First-principles data

Compound	Functional	Remark	Barrier height ΦBn [eV]	Barrier height ΦBp [eV]	expt.
ScAl3 on Si(110)	r2SCAN with HSE06 band edges	this method failed its lab check	0.35	0.77	-
CoSi2(111) on top of RbLuO2(10-14)	r2SCAN+rVV10 with HSE06 band edges	this method failed a lab check: a barrier's change between two metals on one substrate	2.48	2.69	-
Fm-3m Cu(100) on Fd-3m Ge(100)	r2SCAN+rVV10 with HSE06 band edges	this method failed a lab check: a barrier's change between two metals on one substrate	0.63	0.04	Cu on Ge: Schottky barrier for electrons = 0.48 eV (300 K)
PdSn/BAs(001)	r2SCAN with HSE06 band edges	this method failed its lab check	1.42	0.34	-